DFT-PBEsol predicts that InGaB2Sb4 (space group Amm2) has a vt (polycrystal) of 2.348 km/s and a θD^el of 269.9 K.
DFT (LDA) gives ordered Sn0.5Ge0.5 (space group R-3m) (+1% biaxial strain in the (0001) plane) a theoretical E_gap of 0.0 eV.
DFT-PBEsol predicts that MgTaIrZn (space group F-43m) has a cell volume per atom of 15 A^3/atom.
DFT-PBEsol predicts that Zn2CuAs (space group Fm-3m) (remark: without LO-TO splitting) has a highest optical phonon frequency at Γ of 127 cm^-1.
PET-OMAD-S (machine-learned potential) predicts that Zn3S2Te (space group P6_3mc) has a wavenumber of the lowest-lying optical phonon at the Brillouin zone centre (negative if imaginary) of 27.46 cm^-1, an average κL at 300 K of 7.561 W/(m K), a κ_lat ⊥ c at 300 K of 8.247 W/(m K), a lattice thermal conductivity κL along c at 300 K of 6.188 W/(m K) and a Tr(κL)/3 at 300 K with zero isotopic mass variance of 7.873 W/(m K).
DFT-r2SCAN predicts that Zr2Rh2BiSb (space group P-4m2) has a maximum zone-centre vibrational frequency of the computational cell of 216.7 cm^-1 and a formation energy referenced to the F-43m phases of ZrRhSb and ZrRhBi of 2.040 meV/atom.
WC predicts that Nb4InAlC2 (space group P-6m2) has an electronic density of states near the Fermi level (within about 0.2 eV) of 0.447 states/eV per atom.
Stillinger-Weber (force field) predicts that Zn4SSe2Te (space group Pmm2) (remark: without LO-TO splitting) has a highest optical phonon frequency at Γ of 428 cm^-1.
DD-RSH-CAM predicts that the sodium scandium osmium hydride NaScOsH6 (space group F-43m) (on the lattice of NaLaOsH6) has a theoretical E_gap of 4.0 eV.
DFT-PBEsol gives Hf2AlC (space group R3m) a stiffness matrix element C13 of 69.40 GPa, a stiffness matrix element C33 of 265.4 GPa, a stiffness matrix element C44 of 99.59 GPa, a Poisson's ratio (Voigt–Reuss–Hill average) of 0.201, a polycrystalline longitudinal elastic wave velocity vl of 5.296 km/s and a vt (polycrystal) of 3.239 km/s.
DFT-HSE06 predicts that ordered Hg0.75Zn0.25Te (space group Amm2) has a theoretical minimum direct energy gap of 0.371 eV.
GAM predicts that intermetallic RhPdCu6 (space group P4/mmm) (remark: doubtful) has an electronic density of states near the Fermi level (within about 0.2 eV) of 0.628 states/eV per atom.
DFT-PBEsol gives In3SbTe2 (space group Immm) a cell volume per atom of 28 A^3/atom.
MACE-MPA-0 (machine-learned potential) predicts that Cd2Zn3SSe4 (space group R3m) has a cell volume per atom of 25 A^3/atom.
PBEsol+DMFT predicts that ordered RuSi0.5Ge1.5 (space group P3m1) (on the lattice of Sn2SiGe3) has a theoretical E_gap of 0.0 eV.
MACE-MPA-0 (machine-learned potential) gives intermetallic Au2Cu3 (space group R-3m) (remark: without LO-TO splitting) a highest optical phonon frequency at Γ of 271 cm^-1.
PET-OMAD-S (machine-learned potential) predicts that Sn2Si3Ge5 (space group R3m) (+0.75% shear strain between [0001] and [1-100]) has a wavenumber of the lowest-lying optical phonon at the Brillouin zone centre (negative if imaginary) of 31.72 cm^-1.
HSE06+BSE predicts that Ruddlesden-Popper Ba2SnO4 (-1.6% biaxial strain in the (001) plane) has a n(589 nm) with excitonic effects of 2.130.
DFT-r2SCAN gives FrCsAgGaCl6 (space group F-43m) a wavenumber of the lowest-lying optical phonon at the Brillouin zone centre (negative if imaginary) of 48.98 cm^-1, an orientationally averaged electronic relative permittivity εr,∞ of 3.549, a directionally averaged long-wavelength refractive index of 1.884 and an optical birefringence (extraordinary minus ordinary) of 0.000.
DFT-PBEsol predicts that tau-MnAl (remark: without LO-TO splitting) has a highest optical phonon frequency at Γ of 345 cm^-1.
optB88-vdW predicts that intermetallic Al3Co2 (space group P-3m1) has a B0 of 140 GPa.
DFT-PBEsol predicts that CaRuO4 (space group I41/a) (-0.5% biaxial strain in the (001) plane) (remark: without LO-TO splitting) has a highest optical phonon frequency at Γ of 822 cm^-1.
PBEsol+U predicts that the silver chromium indium oxide Ag2CrInO4 (space group C2/m) (remark: not the ground state) has a maximum spin magnetic moment on a single atom of 2.944 μ_B.
r2SCAN+SOC predicts that the titanium niobium antimonide TiNb5Sb2 (space group P-4m2) has a cell volume per atom of 18 A^3/atom.